Q: What does LDA give for hexagonal ordered GaTe0.5Se0.5 in P-6m2, #187 (5% unlike-species pairs, P-6m2 ordering) (remark: doubtful: it includes the strain energy of another functional's geometry)?
A: The energy difference ΔE with respect to the P-6m2 arrangement having 30% dissimilar-atom pairs is -0.079 meV per atom.